DFT results

Task: estimate the DFT (r2SCAN) result for vanadium on a gold site at a coherent twin boundary (CTB) on (111) in gold (Au) (Fm-3m, No. 225) (remark: this method missed its lab check; an electronic state is unsure).
Answer: Δγ per 1% of sites (dilute random solution estimate) 1.5 mJ/m²

Q: What does detailed balance with unit sticking on rev-vdW-DF2 give for Si3H8 adsorbed on the Si-terminated (112) surface of tetragonal MoSi2 (remark: this method missed its lab check on binding energies)?
A: The log10 of the rate constant for desorption in s⁻¹ at 200 °C is 11.2, the log10 of the rate constant for desorption in s⁻¹ at 300 °C is 12.0 and the log10 of the rate constant for desorption in s⁻¹ at 400 °C is 12.6.

Q: What does transition-state theory on rev-vdW-DF2//r2SCAN+rVV10 give for MoOCl4 adsorbed on a full inhibitor layer of acetic acid (bound by AcOH → C2H3O2* + ½ H2; 7.4 per nm²), less one molecule per cell, on bare W(110) (1.48 nm² cell, gas at 10 Pa) (remark: not checked against measurements; each molecule is taken to wait as the bound ion; the adsorbed precursor is ionized, so this holds only at about one per cell; with estimated vibrations)?
A: The log10 θ_mol,eq (fractional, non-reactive) at 400 °C is 0.0.

Task: estimate the HSE06 on r2SCAN geometries result for an O atom (bonded to 3 In and 1 Zn; 2.71 Å from the defect) at interstitial H (charge -1; as H on metal; nearest metals In at 1.7 Å, In at 1.9 Å, In at 2.7 Å, In at 2.8 Å and In at 3.4 Å) in amorphous In-Zn oxide (In:Zn = 1:1) (remark: such values missed their lab check; a learned potential made the glass; usually not the lowest form at this charge).
Answer: NQCC C_Q for ¹⁷O 1.63 MHz

Task: estimate the transition-state theory on r2SCAN+rVV10 result for the reaction O-H* + Hf(MeCp)2Me2 → O-Hf(MeCp)Me2* + MeCpH (Hf(MeCp)2Me2 = dimethylbis(methylcyclopentadienyl)hafnium) at a full inhibitor layer of (dimethylamino)trimethylsilane (bound by SiMe3(NMe2) + H* → SiC3H9* + C2H7N; 2.5 per nm²), less one molecule per cell, on a-HfO2 with an OH site density of 6.7 sites/nm² (surface cell area 1.19 nm², p = 10 Pa) (remark: not checked against measurements; one patch of a glass that a learned potential made; with estimated vibrations).
Answer: log10 A (s⁻¹), reaction from the adsorbed state, 250 °C 11.9 and log10 of the forward rate constant from the adsorbed state (s⁻¹) at 250 °C -12.9

Q: What does ωB97X-D3(BJ) give for gaseous SiMe2(tBu) (name: (tert-butyl)dimethylsilicon)?
A: The Si Hirshfeld charge is 0.26 e, the q_Hirshfeld per Me ligand is -0.09 e, the net charge on the tert-butyl ligand from Hirshfeld population analysis is -0.08 e, the Hirshfeld spin population on the Si atom is 0.74, the Hirshfeld N_α − N_β for each methyl ligand is 0.08 and the Hirshfeld spin population on the tert-butyl ligand is 0.10.

Task: estimate the r2SCAN+rVV10//rev-vdW-DF2 result for CH3C(C)CH3(ads) → CH3C(C)CH2(ads) + H(ads) on CoAl(110) with mixed Al/Co termination (remark: the same calculation in rev-vdW-DF2 missed its lab check; the slab's lower magnetic state isn't used).
Answer: reaction barrier measured from the adsorbed reactant 1.15 eV

Task: estimate the r2SCAN on HSE06 geometries result for Au on Si's site next to B on Si's site in diamond cubic Si (Fd-3m) (charge 0, spin 1, about C1 symmetry, nucleus: B with 3 Si at 2.05 to 2.06 Å and 1 Au at 2.27 Å, part of the defect and with the most spin) (remark: the ground state is unsure).
Answer: ¹¹B nuclear quadrupole coupling eQV_zz/h 0.93 MHz and spin density integrated over the atom's Voronoi cell 0.318 electrons

Task: estimate the a mean-field microkinetic model on RPBE//rev-vdW-DF2 (worse than guessing on published processes) result for thermally activated (plasma-free) ALD of Mo3Si on Mo3Si(110) with Si termination, half-cycles in the order MoF5, SiH3CH3 (doses: 10 Pa for 2 s then 100 Pa for 10 s, with 5 s purges) (remark: this model missed its lab check; growth from the precursor alone may be false; saturation is unsure, as dense layers rebuild the surface; no growth of Mo3Si, with solid C favoured; that may be false, as this functional puts deposition too far uphill).
Answer: net Mo deposition per ALD cycle at 300 °C 0.086 atoms/nm², net Si deposition per ALD cycle at 300 °C 0.17 atoms/nm², net Mo deposition per ALD cycle at 400 °C 0.012 atoms/nm² and net Si deposition per ALD cycle at 400 °C 0.024 atoms/nm²

Q: What does DFT (r2SCAN) give for O-site N in amorphous Ga-Zn mixed oxide ([Ga]:[Zn] = 1:1) (charge 0, with N bonded to Ga at 1.89 Å, Zn at 1.91 Å, Ga at 1.92 Å) (remark: a learned potential made the glass)?
A: The q_Bader of that N is -1.14 e.

Task: estimate the HSE06 on r2SCAN+rVV10 geometries result for perovskite-structured GdScO3 (film orientation: (001), biaxial strain: +2%, SG: P21/m) (remark: not checked against measurements; 4f levels left out).
Answer: theoretical band gap 6.29 eV

Q: What does ωB97M-V//PBE0-D3(BJ) give for gaseous BiH2?
A: The spin multiplicity of the lowest-energy spin state is 2.

Q: What does PBE0-D3(BJ) on r2SCAN+rVV10 geometries give for the reaction P=O + NH3 → P(NH2)-OH of one molecule with one P=O bond in BPSG dielectric containing three boron and two phosphorus atoms per 14 silicon atoms (represented by Si28B6P4O75) (for a typical P=O bond of 1.45 Å, d(P–O) = 1.45, 1.56, 1.56, 1.58 Å at the attacked P, doubly bonded O coordinated to 1 P) (remark: not checked against measurements; the glass is a bond-switching model; other bonds change too)?
A: The relative energy ΔE of the reactant complex (free gas + empty glass = 0) is 0.01 eV.

Q: What does r2SCAN+rVV10//rev-vdW-DF2 give for the reaction TiI* → Ti* + I* on Si-terminated TiSi(210) (axes b < c < a) (remark: the same calculation in rev-vdW-DF2 missed its lab check; the top lies below the separated reactants or products)?
A: The reaction barrier measured from the adsorbed reactant is 1.08 eV.

Q: What does r2SCAN+rVV10 give for single W atom on S-deficient freestanding monolayer 1T-PtS2, one S atom removed from the top surface (at its adsorption site for approach from above, sheet supercell of 47 atoms)?
A: The energy of the highest occupied state referenced to the atom-side vacuum level is -5.64 eV and the energy of the lowest unoccupied state referenced to the atom-side vacuum level is -5.06 eV.

Q: What does RPBE on r2SCAN+rVV10 geometries give for a short-circuited W(110)/Hf0.5Zr0.5O2(001)/W(110) capacitor with a polar Pca2_1 film (8 cation layers thick, ordered alloy, bcc W strained to match the film, abrupt interfaces, single domain, polarization referenced to cubic fluorite) (remark: not checked against measurements)?
A: The through-thickness electric field in the film (positive along P, negative against it) is 1.4 MV/cm.

Task: estimate the PBE0-D3(BJ)//ωB97X-D3(BJ) result for gaseous GeHBr3 (name: tribromogermane).
Answer: first vertical ionization energy 10.35 eV

Task: estimate the PBEsol (partly with r2SCAN force constants) + T-matrix and Boltzmann transport result for B_In in indium monophosphide (InP) (charge state q = 0) (remark: the same calculation in r2SCAN missed its lab check).
Answer: lattice thermal conductivity κ_L (300 K, 1e17 defects/cm³) 51.0 W m⁻¹ K⁻¹, 300 K lattice thermal conductivity at a defect density of 1E18 cm-3 49.9 W m⁻¹ K⁻¹, κ_ph (T = 300 K, n_def = 1 × 10¹⁹ cm⁻³) 42.0 W m⁻¹ K⁻¹, lattice heat conductivity for 1 × 10²⁰ defects per cubic centimetre at room temperature 22.1 W m⁻¹ K⁻¹ and k_L (300 K, defect conc. 1e21 cm⁻³) 8.89 W m⁻¹ K⁻¹

Q: What does RPBE ΔSCF on r2SCAN+rVV10 geometries give for an S atom (bonded to H and C) of gaseous butanethiol (BuSH) (gas phase, single molecule)?
A: The S 2p3/2 ionization potential (IP, relative to vacuum, aligned to one experimental line) is 169.02 eV and the S 2p3/2 binding energy shift relative to S bonded to 2 H in gas-phase H2S is -1.18 eV.

Q: What does scalar-relativistic r2SCAN give for the isolated neutral Fe–Hg diatomic system (μ < 0 if Hg is δ−, lowest-energy electronic solution found)?
A: The dipole moment at R = 0.35 Å is 2.28 D, the dipole moment at R = 0.4 Å is 3.08 D, the dipole moment at R = 0.45 Å is 2.95 D, the dipole moment at R = 0.5 Å is 1.63 D, the dipole moment at R = 0.6 Å is -1.16 D and the dipole moment at R = 0.7 Å is -0.43 D.

Q: What does r2SCAN+rVV10 in VASP give for a single Mo adatom on Cu(111) with 0.25 ML Bi substituted into the top layer (remark: not checked against measurements; the adatom is metastable, as it's lower once it enters or rearranges the surface; functionals disagree on its spin; the added element's arrangement is assumed)?
A: The lowest-barrier direction's hop activation energy is 0.439 eV.

Q: What does HSE06 on r2SCAN+rVV10 geometries give for rs-GaN with 16.7 cation% Mg and 16.7 cation% Si (σ = 0, single SQS configuration, Ga32Mg8Si8N48) (remark: the same calculation in r2SCAN+rVV10 missed its lab check)?
A: The energy relative to the wurtzite phase is 717.9 meV per formula unit.

Task: estimate the PBEsol ΔSCF on r2SCAN+rVV10 geometries result for a W atom (in F5W; bonded to 5 F, and to 2 O of the surface) of the adsorbed product of the step O-H* + WF6 → O-WF5* + HF on hydroxylated wurtzite ZnO(0001) surface with 5.6 OH per nm² in bridge sites (0.92 nm⁻² coverage) (remark: its lab check passed, but had no case like this; the slab has an unscreened polarization field; the slab's own field lowers the top's lines by roughly 0.2 eV against the substrate's; its calibration, in a metal, may not carry over; the product may have lower forms; less sure, as electrons probably drifted into a level that the hole pulls down; functionals disagree widely; less sure for a transition metal in a compound).
Answer: W 4f7/2 XPS peak position on a binding-energy scale zeroed at the adsorbate-free surface's vacuum level and calibrated with one measured line 38.77 eV

Q: What does DD-RSH-CAM give for Sb_Be in bromellite (beryllium monoxide) (remark: the host's gap may be too wide)?
A: The (1+/0) defect level above the top of the valence band is 7.26 eV, the donor ionization energy (1+/0) is 4.41 eV, the acceptor ionization energy (0/1−) is 7.85 eV and the (0/1−) defect level below the bottom of the conduction band is 3.83 eV.

Task: estimate the HSE06 on r2SCAN+rVV10 geometries result for rutile-type TiO2 with 2 substitutional Al on the Ti sublattice and 1 vacancy on the O sublattice per 8-formula-unit cell (most stable configuration found, (101)-oriented film pseudomorphic on RuO2, P1 symmetry) (remark: not checked against measurements).
Answer: theoretical band gap 3.82 eV

Q: What does transition-state theory on r2SCAN+rVV10 give for the reaction O-H* + MoO2Br2 → O-MoOBr2(OH)* on a-SiO2 with an OH site density of 4.1 sites/nm² (surface cell area 1.45 nm², p = 10 Pa) (remark: this method missed its lab check on sticking probabilities; one patch of a glass that a learned potential made; the slab has a lower form; with estimated vibrations)?
A: The log10 A (s⁻¹), reaction from the adsorbed state, 250 °C is 12.6 and the log10 of the forward rate constant from the adsorbed state (s⁻¹) at 250 °C is 8.1.

Q: What does HSE06 ΔSCF on r2SCAN+rVV10 geometries give for a Cl atom (in Cl4W; bonded to W; one of 4 alike) of the adsorbed product of the step N-H* + WCl5 → N-WCl4* + HCl on β-Si3N4 (0001) facet functionalized with NH2 at 6.0/nm² and NH at 6.0/nm² (0.67 nm⁻² coverage) (remark: not checked against measurements; the product may have lower forms)?
A: The Cl 2p3/2 binding energy minus that of Cl bonded to H in gaseous HCl is -5.39 eV.

Q: What does HSE06 on r2SCAN geometries give for a Ga atom (neighbours O at 1.88, 1.91 and 1.97 Å; nearest metal Ga at 2.81 Å; 1.73 Å from the defect) with the most spin in its sphere at an O vacancy (charge +1; the missing O was bonded to 3 Ga; nearest metals Ga at 1.7 Å, Ga at 2.3 Å, Ga at 3.1 Å, Ga at 3.3 Å and Ga at 3.6 Å) in am-Ga2O3 (remark: not checked against measurements; a learned potential made the glass; this method's Ga and In couplings were 30 to 70% too small in two measured radicals; the isotropic part lacks core polarization; this form is never the stable one in HSE06)?
A: The a_iso for ⁶⁹Ga is 4176 MHz, the ⁶⁹Ga principal hyperfine coupling (smallest in magnitude) is 4090 MHz, the gallium-69 principal hyperfine parameter A of intermediate magnitude is 4090 MHz and the ⁶⁹Ga hyperfine principal value (largest in magnitude) is 4347 MHz.

Q: What does LAK on r2SCAN geometries give for an O atom (neighbours Ga at 1.83 Å (which has 4 O), Zn at 1.96 Å (4 O), In at 2.11 Å (3 O); 1.76 Å from the defect) at an O vacancy (charge +1; the missing O was bonded to 1 In, 1 Ga and 2 Zn; nearest metals Zn at 2.1 Å, Ga at 2.2 Å, In at 2.4 Å, Zn at 2.9 Å and Zn at 2.9 Å) in InGaZnO4 in a low-density amorphous state at 4.75 g/cm³ (remark: a learned potential made the glass; this form is never the stable one in HSE06)?
A: The s contribution to the local spin moment in the PAW sphere is 0.008 electrons and the p-electron spin moment of the atom within its PAW sphere is 0.058 electrons.

Task: estimate the scalar-relativistic MP2 result for the isolated neutral As–Hf diatomic system (b = 0 trajectory on the lowest electronic state found, as a function of relative translational energy) (remark: not checked against measurements; lacks spin-orbit coupling, which matters here).
Answer: distance of closest approach at 1 eV 1.816 Å, distance of closest approach at 3 eV 1.752 Å, distance of closest approach at 10 eV 1.608 Å, distance of closest approach at 30 eV 1.400 Å and distance of closest approach at 100 eV 1.130 Å

Q: What does ωB97M-V//r2SCAN+rVV10 with a CCSD(T) cluster correction give for the reaction O-H* + GaMe3 → O-GaMe2* + CH4 (first ligand exchange) on Ge(100)-(2×1), with one OH and one H on each dimer, and every OH on the same side of the row (1.28 nm² cell) (remark: r2SCAN+rVV10 missed its lab check on barriers)?
A: The E_a from the adsorbed state is 1.22 eV, the TS energy vs. separated reactants is 0.11 eV, the activation energy of the reverse reaction starting from the adsorbed products is 1.66 eV and the overall kinetic barrier for reaction and desorption (largest cumulative climb between any state and a later one) is 1.22 eV.

Task: estimate the HSE06 on r2SCAN geometries result for the three-layer (111) twin lamella in cadmium(II) selenide (CdSe) (F-43m, No. 216) (both interfaces combined, period 53 Å) (remark: not checked against measurements).
Answer: theoretical band gap of the perfect crystal 1.486 eV